First-principles data

DFT (PBEsol) gives a (1 0 0) slab of orthorhombic ordered Ge₀.₅Si₀.₅O₂ (Pmn2₁, no. 31) (7.0 Å slab) an E_surf of 2.53 J m⁻².
r2SCAN meta-GGA predicts that a Bi-on-Sn substitution (Bi_Sn) (site 2 of 2) in trigonal C₂GeSi₂Sn (P3m1, no. 156) (Bi doping level: 25%) (remark: doubtful) has a ΔV_atom/V_atom of 4.608 %.
SevenNet-l3i5 (machine-learned potential) gives a (1 1 1) slab of cubic ordered Ca₀.₂₅Sr₀.₇₅ (Pm3̄m, no. 221) (3.4 Å slab) an E_surf of 0.24 J m⁻².
DFT (PBEsol) predicts that a (112̄0) slab of trigonal InN₃ScY (P3m1, no. 156) (10.1 Å slab) (remark: doubtful: it includes the strain energy of another functional's geometry) has an E_surf of 2.06 J m⁻².
DFT (PBEsol) predicts that the (110) surface of PbSn4Te5 (I4/mmm) (12.9 Å film) (remark: doubtful: it includes the strain energy of another functional's geometry) has an E_surf of 0.18 J m⁻².
DFT (PBE) gives a (1 1 0) slab of cubic AlFe₂W (Fm3̄m, no. 225) (6.2 Å slab) (remark: not the ground state) a work function of 4.73 eV.
optB86b-vdW gives a 2D form of rhombohedral HgPbTe₂ (R3m, no. 160) (2L) an electron effective mass m* of 0.05 m₀.
r2SCAN+rVV10 predicts that a sheet of CdH2O2 (P-3m1) (4 layers) has an electron effective mass m* of 0.31 m₀.